Simulation summary

zinc-blende SeZn, phosphorus-for-zinc substitution, q = +1 by PBEsol (partly with r2SCAN force constants) + T-matrix (remark: not checked against measurements; the defect's scattering is probably a little low; a charged defect's resonance can depend on the cell's size; from a small supercell, whose images affect the defect strongly) → lowest resonant phonon-scattering frequency (sharp or broad, from the scattering phase shifts) 1.3 THz
a single Ni adatom at a B step (with a triangular microfacet) of Ir(111) by GGA-PBEsol (remark: the same calculation in r2SCAN+rVV10 missed its lab check on metal adatoms) → adsorption energy at the step's foot, from the free atom (negative if bound) -5.404 eV
the reaction Si2Cl6* → 2 SiCl3* on Si-terminated NiSi2(111) precovered with 15.6 Si per nm², 1.15 nm² cell by optB88-vdW//rev-vdW-DF2 (remark: the same calculation in rev-vdW-DF2 missed its lab check on clean surfaces' barriers; a lower path, on which other bonds change too, may exist; only an estimate, as no saddle converged; further bonds break past the saddle) → activation barrier from the adsorbed reactant 2.12 eV, energy of the transition state relative to the gas-phase reactant 1.51 eV
gaseous NiH(acac), name: (acetylacetonato)hydridonickel by G0W0@ωB97X-D3(BJ)//ωB97X-D3(BJ) (remark: not checked against measurements) → binding energy of occupied level 37 (counted from the highest, with levels of like energy grouped) 24.9 eV, binding energy of occupied level 38 (counted from the highest, with levels of like energy grouped) 31.8 eV
GaInO4Zn in R3m, #160, boron-for-indium substitution, ordered supercell, q = +3, 1 unpaired electron, off-site B by r²SCAN → distance from B to O (the 4th nearest O among the neighbors of B and of its starting site) 1.54 Å, stretching force constant between B and O (the 4th nearest O among the neighbors of B and of its starting site) 6.2 eV/Å², distance from B to O (the 5th nearest O among the neighbors of B and of its starting site) 2.48 Å, stretching force constant between B and O (the 5th nearest O among the neighbors of B and of its starting site) 2.7 eV/Å², distance from B to O (the 6th nearest O among the neighbors of B and of its starting site) 3.00 Å, stretching force constant between B and O (the 6th nearest O among the neighbors of B and of its starting site) 0.3 eV/Å²
LiF(100) surface, ligand transfer F* + SiF2Cl2 → Cl* + SiF3Cl, which hands Cl to a top Li atom (originally bonded to 5 F), 1.18 nm² surface cell by RPBE//r2SCAN+rVV10 (remark: r2SCAN+rVV10 missed its lab check on barriers; a lower path may exist) → activation barrier (from the adsorbed state) 1.21 eV, transition-state energy (relative to the separated reactants) 1.44 eV, reverse barrier (from the adsorbed products) 1.21 eV, overall barrier (largest rise from any state to a later one, desorption included) 1.44 eV
Al(CH3)2Cl(ads) → Al(CH3)Cl(ads) + CH3(ads) on RuAl(100) (Al termination, F precoverage 13.0 nm⁻²), surface cell area 1.07 nm² by optB88-vdW//rev-vdW-DF2 (remark: the same calculation in rev-vdW-DF2 missed its lab check on clean surfaces' barriers; the barrier may be too high, as the path starts above the reactants' lowest state; the surface itself rearranges; the layer rearranges into a higher form than its reference, and a lower one may exist; any barrier to entering the layer is left out) → energy of the transition state relative to the gas-phase reactant -0.81 eV
hydroxylated ZrO2(-111) of the monoclinic phase, with 4.5 bridging OH groups per nm², reaction O-H* + Zr(MeCp)2Me(OMe) → O-Zr(MeCp)2(OMe)* + CH4 (first ligand exchange), 1.33 nm² supercell by HSE06-D3(BJ)//r2SCAN+rVV10 → lowest unoccupied level of the slab (after the step, with any gaseous product gone, relative to vacuum) -1.28 eV
Mo(110) (clean surface), N atom (bonded to 2 H and C, and to Mo of the surface) of intact adsorbed MeNH2, areal coverage of 0.89 per square nanometer by r2SCAN ΔSCF on r2SCAN+rVV10 geometries (remark: not checked against measurements) → core-level N 1s binding-energy shift (relative to N bonded to 2 H and C in gaseous MeNH2, after adding the adsorbate-free surface's work function) -0.44 eV, initial-state part of the N 1s shift (relative to N bonded to 2 H and C in gaseous MeNH2, after adding the adsorbate-free surface's work function) 2.80 eV, final-state (screening) part of the N 1s shift (relative to N bonded to 2 H and C in gaseous MeNH2, after adding the adsorbate-free surface's work function) -3.24 eV
indium gallium oxide (amorphous, 1 In per 2 Ga), O atom (bonded to 2 In and 2 Ga at 1.86 to 2.36 Å), pristine, quenched model 8 by LAK on r2SCAN geometries (remark: such values missed their lab check; a learned potential made the glass) → quadrupole coupling C_Q of ¹⁷O -2.59 MHz
indium gallium oxide (amorphous, 2 In per 1 Ga), In atom (neighbours O at 2.08, 2.18, 2.19, 2.21 and 2.27 Å; H at 1.91 Å; nearest metal Ga at 3.11 Å; 1.91 Å from the defect) at an O vacancy holding two H (charge 0; as two H on metals; the missing O was bonded to 4 In; nearest metals In at 2.2 Å, In at 2.2 Å, In at 2.3 Å, In at 2.4 Å and Ga at 3.7 Å) by r2SCAN ΔSCF (remark: not checked against measurements; a learned potential made the glass) → core-level In 3d binding-energy shift (relative to its element's mean in the defect-free film) -0.17 eV
gallium zinc oxide (amorphous, 2 Ga per 1 Zn), Ga atom (bonded to 4 O; 3.62 Å from the defect) at an O vacancy (charge 0; the missing O was bonded to 2 Ga and 1 Zn; nearest metals Ga at 1.6 Å, Zn at 1.8 Å, Ga at 2.3 Å, Ga at 2.5 Å and Zn at 3.4 Å) by LAK on r2SCAN geometries (remark: such values missed their lab check; a learned potential made the glass) → quadrupole coupling C_Q of ⁷¹Ga 21.1 MHz
nitrogen dangling bond with two Ga neighbours and one Al neighbour plus an added F atom, near the interface of Si3N4 grown on the polar faces of Al0.25Ga0.75N, d = 1.1 Å into Al0.25Ga0.75N, interface 2: N-polar Al0.25Ga0.75N(000-1)/Si3N4 by HSE (remark: one site in one model; the site was built around H, so may be tight; a lower structure may be missing; the passivant doesn't stay bonded at the defect; the defect moves or rebonds away from this site; its depth differs with its charge; not checked against measurements) → binding energy (positive if bound) relative to interstitial F 6.0 Å into the Al0.25Ga0.75N (Fermi level at mid-gap of Al0.25Ga0.75N) 1.75 eV, binding energy (positive if bound) relative to interstitial F 6.0 Å into the Al0.25Ga0.75N (Fermi level at the CBM of Al0.25Ga0.75N) 1.46 eV
diamond cubic Si in Fd-3m, #227, aluminum–chromium defect pair (Al_Si–Cr_i), charge +1, Cs but nearly C3v symmetry, atom: the defect's Al, with 4 Si and 1 Cr as neighbours by RPBE at r2SCAN's lattice → single-atom (Einstein) wavenumber (stiffest axis, with all other atoms held, 64-site cell, one k-point) 436 cm-1
BN in F-43m, Zn on B's site, charge 0, spin 1/2, about C3v symmetry, nucleus: N with 4 B at 1.55 to 1.57 Å, 5.36 Å from the atom with the most spin, mean of 3 alike by PBEsol on HSE06 geometries → isotropic ¹⁴N hyperfine coupling a 1.03 MHz, axial ¹⁴N hyperfine coupling b (A∥ = a + 2b) 0.93 MHz, quadrupole coupling eQVzz/h of ¹⁴N -0.27 MHz, net spin on the atom (in its Voronoi cell) 0.014 electrons
amorphous In-Zn oxide (In:Zn = 5:1), O atom (bonded to 4 In; 2.63 Å from the defect) at an O vacancy holding one H (charge -1; as H on metal; the missing O was bonded to 3 In; nearest metals In at 1.8 Å, In at 2.1 Å, In at 2.4 Å, In at 3.4 Å and In at 3.6 Å) by r²SCAN (remark: such values missed their lab check; a learned potential made the glass; it may ionize in a larger cell; metals trap two of the electrons, and in HSE06 such forms are almost never as stable as charge +1) → quadrupole coupling C_Q of ¹⁷O 2.68 MHz, field-gradient asymmetry η 0.62